| formula | space group | system | theory | remark | result |
|---|---|---|---|---|---|
| hexagonal Y2ZnAl3 | P63/mmc, no. 194 | - | HSE06 hybrid DFT | - | lowest optical-branch frequency at the BZ center (negative for an imaginary mode) 98.83 cm⁻¹ |
| hexagonal ScNi2Si | P63/mmc, no. 194 | - | PET-OMat-S (machine-learned potential) | - | compression modulus 138 GPa |
| InGaPAs | P2221 | - | GGA-PBEsol | - | transverse acoustic velocity vT in polycrystalline form 2.691 km/s; elastic Debye temperature θD 309.4 K |
| rhombohedral Cd6HgSe3Te4 | R3m, no. 160 | - | r2SCAN+SOC | doubtful: it includes the strain energy of another functional's geometry | enthalpy of formation -0.57 eV per atom |
| AgZnAlS3 | Cm | on the lattice of AgZnGaS3 | GGA-PBEsol | without LO-TO splitting | maximum zone-center phonon frequency (no LO-TO splitting) 467 cm⁻¹ |
| orthorhombic Nb3MoCN2 | Immm, no. 71 | - | MACE-MPA-0 (machine-learned potential) | - | enthalpy of formation -0.68 eV per atom |
| rhombohedral MgSnBr6 | R-3, no. 148 | ε_biax = -3% in the (0001) plane | r2SCAN meta-GGA | - | strain perpendicular to the (0001) plane 1.977 % |
| trigonal Se | P3121, no. 152 | ε_biax = -3% in the (0001) plane | r2SCAN+D3(BJ) | - | ΔE vs. the undeformed cell 3.652 meV atom⁻¹; mean biaxial stress (tension positive) -0.689 GPa |
| Mg6TiO8 | Fm-3m | +0.75% uniaxial strain along [001] | DSH | - | calculated VBM–CBM gap 7.73 eV |
| triclinic B5P2AsBiSb | P1, no. 1 | - | HLE17 | - | hole conductivity effective mass (directional harmonic mean) 0.326 m₀ |
| monoclinic ordered Zn0.5Hg0.5O | C2/c, no. 15 | ε_biax = -4.5% in the (001) plane | GGA-PBEsol | - | average volume per atom 12.7 Å^3/atom |
| cubic CdCuSi | F-43m, no. 216 | - | GGA-PBEsol | without LO-TO splitting | maximum zone-center phonon frequency (no LO-TO splitting) 267 cm⁻¹ |
| tetragonal ZrNbSn2Sb2 | P4mm, no. 99 | - | HSE12 | - | average volume per atom 22.5 Å^3/atom |
| cubic NiRhAl2 | Fm-3m, no. 225 | - | PET-OMat-S (machine-learned potential) | without LO-TO splitting | maximum zone-center phonon frequency (no LO-TO splitting) 323 cm⁻¹ |
| tetragonal CaInN | P4/nmm, no. 129 | - | MS-B86bl | - | calculated VBM–CBM gap 0.00 eV |
| tetragonal Zr2AgAl | P4/mmm, no. 123 | +1.5% strain applied along the [110] axis | PET-OMAD-S (machine-learned potential) | - | average volume per atom 19.0 Å^3/atom |
| tetragonal ordered MnAl0.75Ga0.25Ge | I4mm, no. 107 | - | GGA-PBEsol | - | transverse acoustic velocity vT in polycrystalline form 3.247 km/s; elastic Debye temperature θD 443.4 K |
| tetragonal BaTiRuAs2 | I-4m2, no. 119 | - | HSE06 hybrid DFT | doubtful: it includes the strain energy of another functional's geometry | enthalpy of formation -0.99 eV per atom |
| orthorhombic Ta4CuNi2 | Cmmm, no. 65 | - | r2SCAN meta-GGA | - | average volume per atom 14.7 Å^3/atom |
| monoclinic ordered KYSe1.5S0.5 | Cm, no. 8 | - | r2SCAN meta-GGA | doubtful | effective mass of electrons 0.68 m₀ |
| trigonal Si5C | P3m1, no. 156 | pressure: 6 GPa | SCAN+rVV10 | - | average volume per atom 15.8 Å^3/atom |
| TaSi2C3 | P3m1 | - | WC | - | mean density of states in a window of roughly ±0.2 eV centred on EF 0.407 states/eV per atom |
| tetragonal YAgIn5 | P4/mmm, no. 123 | - | DFT-LDA | - | enthalpy of formation -0.28 eV per atom |
| monoclinic Ba2CaWO6 | C2/m, no. 12 | -1% strain applied along the [001] axis | r2SCAN meta-GGA | - | longest center-to-vertex distance in the Ba coordination polyhedron 3.155 angstrom; strain averaged over the two transverse directions 0.296 % |